Calculated properties

We ran DFT (PBEsol) on the band of the antisymmetric C-H stretch of CH3 bonded to Pt (6 modes per cell) at the reacting site after the step Pt(MeCp)Me3 → C9H15Pt* + H* (Pt(MeCp)Me3 dissociates at a C-H bond of the ring's methyl) on pristine Ir(111) (1.0 nm² cell) (remark: such values missed their lab check in r2SCAN+rVV10; the product may have lower forms) and found that its harmonic wavenumber (intensity-weighted mean) is 3051 cm-1. When C incorporated on the Si sublattice adjacent to a H interstitial defect in zinc-blende SiGe (an ordered alloy, charge 0, C3v symmetry, local vibrational mode: the 3rd highest of 4, 2-fold degenerate) is calculated with PBEsol at r2SCAN's lattice, the harmonic wavenumber (64-site cell, one k-point) is 558 cm-1. We ran r2SCAN+rVV10 on the band of the symmetric B-H stretch of BH2 bonded to two Ge (one mode per cell) at the reacting site after the step B2H6(g) → BH3* + BH3(g) (at two bonded surface atoms (bare Ge and bare Ge)) on otherwise H-passivated (110) surface of Ge (1.4 nm² cell) (remark: the product may have lower forms) and found that its harmonic wavenumber is 2538 cm-1, its anharmonic wavenumber (Morse estimate) is 2436 cm-1 and its harmonic wavenumber with D in place of H is 1829 cm-1. We ran r2SCAN+rVV10 on the band of the Si-O stretch of O bonded to Mo and Si (mixed with the rock of CH3 bonded to N; one mode per cell) at the reacting site after the step O-H* + Mo(NtBu)2(NMe2)2 → O-Mo(NtBu)2(NMe2)* + HNMe2 on α-cristobalite SiO2(101) surface with 4.9 single silanol groups per nm² (1.6 nm² cell) (remark: such values missed their lab check in r2SCAN+rVV10; the product may have lower forms) and found that its harmonic wavenumber is 1060 cm-1. When the band of the S-C stretch of CH3 bonded to S (mixed with the skeletal bend at S bonded to C and three O; one mode per cell) at the reacting site after the step OH* + MeSO3H → O3SMe* + H2O on hydroxylated monoclinic HfO2(-111) with terminal and bridging OH densities of 2.3 and 2.3 nm⁻² respectively (1.3 nm² cell) is calculated with r2SCAN+rVV10 (remark: such values missed their lab check in r2SCAN+rVV10; the product may have lower forms), the harmonic wavenumber is 780 cm-1 and the harmonic wavenumber with D in place of H is 737 cm-1. We ran r2SCAN+rVV10 on the band of the antisymmetric W-F stretch of F bonded to Ru and W (one mode per cell) at the reacting site before the step WF4* → WF3* + F* (earlier: WF6 dissociates at its bond to F, then the fragment gives F to the face) on pristine Ru(0001) (1.0 nm² cell) (remark: such values missed their lab check in r2SCAN+rVV10) and found that its harmonic wavenumber is 512 cm-1. When the band of the rock of NH2 bonded to Si (one mode per cell) at the reacting site after the step N-HfCl2(NH2)* + NH3 → N-HfCl(NH2)2* + HCl (earlier: HfCl4 binds at N-H and loses Cl as HCl, then NH3 replaces the grafted group's Cl with NH2, releasing HCl) on (0001) surface of β-Si3N4 bearing 6.0 NH2 and 6.0 NH per square nanometer (1.5 nm² cell) is calculated with r2SCAN+rVV10 (remark: such values missed their lab check in r2SCAN+rVV10; the product may have lower forms; less sure, as it couples to atoms that were held), the harmonic wavenumber is 914 cm-1 and the harmonic wavenumber with D in place of H is 713 cm-1. When B on Mg's site next to Sc on Mg's site in MgO (Fm-3m) (charge +2, Cs symmetry, local vibrational mode: the highest of 4) is calculated with HSE06 at r2SCAN's lattice (remark: its lab check passed, but had no case like this), the harmonic wavenumber is 1184 cm-1. When Be on B's site next to interstitial H in cubic BAs (F-43m) (charge 0, Cs symmetry, local vibrational mode: the highest of 5, mainly a stretch of Be-H) is calculated with PBEsol at r2SCAN's lattice, the harmonic wavenumber (64-site cell, one k-point) is 1825 cm-1. We ran DFT (PBEsol) on the band of the W-O stretch of O bonded to Hf and three W (the 2nd highest in wavenumber of 3 such; one mode per cell) at the reacting site after the step HfCl4 → HfCl3* + Cl* on (2×1)-O on W(110), 0.5 ML, threefold hollow adsorption (1.1 nm² cell) (remark: such values missed their lab check in r2SCAN+rVV10; the product may have lower forms) and found that its harmonic wavenumber is 520 cm-1. When a gain peak (mostly the C-H stretch of CH3 bonded to N; the higher in wavenumber of 2 such) in the infrared difference spectrum (after less before, reacting groups only, field normal to the surface, 20 cm-1 line width) of the step SiMe3(NMe2) → SiMe3* + NMe2* on pristine Mo(110) (1.1 nm² cell) is calculated with r2SCAN+rVV10 (remark: such values missed their lab check in r2SCAN+rVV10; the product may have lower forms), the harmonic wavenumber is 2967 cm-1. When Re on Mo's site next to interstitial H in 2H-MoS2 (P63/mmc) (2H polytype, at the measured lattice, charge 0, Cs symmetry, local vibrational mode: the 3rd highest of 3, a bend or wag of H across its bond to S) is calculated with hybrid DFT (HSE06), the harmonic wavenumber is 737 cm-1. When the band of the skeletal bend at CH bonded to two C and Hf (the lower in wavenumber of 2 such; 2 modes per cell) at the reacting site after the step HfCp(NMe2)3 → Hf(C5H5)(NMe2)2* + NMe2* on bare p(2x2) Si(100) slab with buckled Si–Si dimers (1.2 nm² cell) is calculated with DFT (PBEsol) (remark: the product may have lower forms), the harmonic wavenumber (intensity-weighted mean) is 606 cm-1. When the band of the antisymmetric Ga-N stretch of N bonded to three Ga and Hf (mixed with the symmetric Hf-N stretch of N bonded to three Ga and Hf; the highest in wavenumber of 3 such; one mode per cell) at the reacting site after the step Hf(NMe2)4 → Hf(NMe2)3* + NMe2* on adsorbate-free GaN(10-10) (1.0 nm² cell) is calculated with DFT (PBEsol) (remark: the product may have lower forms), the harmonic wavenumber is 722 cm-1. When an As vacancy defect adjacent to a H interstitial defect in cubic aluminium arsenide (charge 0, C2v symmetry, local vibrational mode: the 4th highest of 7, mostly of atoms other than the defect's H, in a phonon gap) is calculated with DFT (r2SCAN) (remark: its lab check passed, but had no case like this; the cell may be too small; may depend on the cell's size and k-points), the harmonic wavenumber is 303 cm-1. When the band of the Al-O stretch of O bonded to Al and two Zn (mixed with the skeletal bend at Zn bonded to four O; one mode per cell) at the reacting site before the step O-H* + O-AlCl2* → (O)2AlCl* + HCl (earlier: AlCl3 monomer binds at O-H and loses Cl as HCl) on a-InGaZnO4 terminated by OH at an areal density of 6.9 nm⁻² (1.2 nm² cell) is calculated with rev-vdW-DF2 (remark: such values missed their lab check in r2SCAN+rVV10; one small patch, and a learned potential made the glass; other bonds also changed, which the equation doesn't show), the harmonic wavenumber is 809 cm-1. When the band of the C-H stretch of CH bonded to two C and Ru (the lower in wavenumber of 2 such; 3 modes per cell) at the reacting site after the step Ru(chd)(CO)3 → Ru(chd)(CO)2* + CO (chd = 1,3-cyclohexadiene) on hydroxylated α-Al2O3(0001), with 15.3 bridging OH per nm² (1.4 nm² cell) is calculated with rev-vdW-DF2 (remark: such values missed their lab check in r2SCAN+rVV10; the product may have lower forms), the harmonic wavenumber (intensity-weighted mean) is 3032 cm-1. We ran RPBE at r2SCAN's lattice on Mg incorporated on the Ga sublattice adjacent to Si incorporated on the Ga sublattice in zinc-blende gallium monoarsenide (charge 0, Cs symmetry, local vibrational mode: the 2nd highest of 6) and found that its harmonic wavenumber (64-site cell, one k-point) is 382 cm-1. We ran r2SCAN+rVV10 on the band of the Si-O stretch of O bonded to Si and two Zr (mixed with the skeletal bend at Si bonded to three C and O; one mode per cell) at the reacting site after the step O-H* + SiMe3(NMe2) → O-SiMe3* + HNMe2 on (001) facet of monoclinic ZrO2 hydroxylated to 7.5 bridging OH sites per nm² (1.1 nm² cell) (remark: such values missed their lab check in r2SCAN+rVV10; the product may have lower forms) and found that its harmonic wavenumber is 892 cm-1 and its harmonic wavenumber with D in place of H is 877 cm-1. When interstitial C adjacent to interstitial C in diamond (carbon) (charge 0, C1 symmetry, further mode above the host's phonon bands: the 3rd highest of 8 calculated, largest on a C with 4 C as neighbours) is calculated with DFT (r2SCAN) (remark: the defect has a further local mode, which wasn't calculated), the harmonic wavenumber is 1467 cm-1. When the band of the symmetric Rh-F stretch of F bonded to three Rh (one mode per cell) at the reacting site before the step F* + BF2* → BF3 (earlier: BF3 dissociates at its bond to F) on bare Rh(111) (1.0 nm² cell) is calculated with r2SCAN+rVV10 (remark: such values missed their lab check in r2SCAN+rVV10), the harmonic wavenumber is 366 cm-1. We ran DFT (r2SCAN) on P incorporated on the Se sublattice in 2H-tungsten(IV) selenide (2H polytype, at the measured lattice, charge 0, C3v symmetry, local vibrational mode: the 2nd highest of 2, mainly a stretch of W-P, degenerate) and found that its harmonic wavenumber is 355 cm-1. When the band of the S-H stretch of weakly hydrogen-bonded SH2 bonded to Zn (the lower in wavenumber of 2 such; one mode per cell) at the reacting site before the step S-H* + HfCl4 → S-HfCl3* + HCl on zinc-blende ZnS(110), with one H2S for each top Zn, a third of them split into SH and H (1.2 nm² cell) is calculated with r2SCAN+rVV10, the harmonic wavenumber is 2342 cm-1 and the harmonic wavenumber with D in place of H is 1685 cm-1. We ran HSE06 at r2SCAN's lattice on vanadium incorporated on the Si sublattice adjacent to interstitial C in 4H-carborundum (4H polytype, charge 0, Cs symmetry, local vibrational mode: the 2nd highest of 3, an asymmetric Si-C-V stretch) (remark: may lie within the host's longitudinal optical band) and found that its harmonic wavenumber is 991 cm-1. We ran PBEsol at r2SCAN's lattice on N on P's site next to O on P's site in zinc-blende GaP (F-43m) (charge +1, Cs symmetry, local vibrational mode: the highest of 6, mainly a stretch of Ga-N) and found that its harmonic wavenumber (64-site cell, one k-point) is 529 cm-1. When Si incorporated on the La sublattice adjacent to interstitial O in hexagonal lanthanum sesquioxide (P-3m1, No. 164) (charge -1, at a 4-fold site of O, C1 but nearly Cs symmetry, local vibrational mode: the 5th highest of 5, mostly of atoms other than the defect's O and Si) is calculated with DFT (r2SCAN) (remark: its lab check passed, but had no case like this; the structure may be metastable in r2SCAN; may lie within the host's longitudinal optical band), the harmonic wavenumber is 581 cm-1 and the harmonic wavenumber (¹⁸O in place of ¹⁶O at an O 2.56 Å from the defect's O) is 565 cm-1. When Al incorporated on the Y sublattice adjacent to interstitial O in bixbyite yttrium sesquioxide (charge 0, C1 symmetry, local vibrational mode: the highest of 2, mainly a stretch of O-O) is calculated with HSE06 at r2SCAN's lattice (remark: its lab check passed, but had no case like this), the harmonic wavenumber is 974 cm-1. When the band of the symmetric Ti-O stretch of O bonded to three Ti (the higher in wavenumber of 2 such; one mode per cell) on TiN(111), with a full layer of O in the places of the next N (0.9 nm² cell) is calculated with r2SCAN+rVV10 (remark: such values missed their lab check in r2SCAN+rVV10; an idealized termination), the harmonic wavenumber is 615 cm-1. When Cl incorporated on the Se sublattice adjacent to a H interstitial defect in zinc-blende ZnSe (charge 0, C2v symmetry, local vibrational mode: the highest of 4, an asymmetric Zn-H-Zn stretch) is calculated with PBEsol at r2SCAN's lattice (remark: rough, as the stretch pulls hard on its neighbours), the harmonic wavenumber (64-site cell, one k-point) is 1559 cm-1.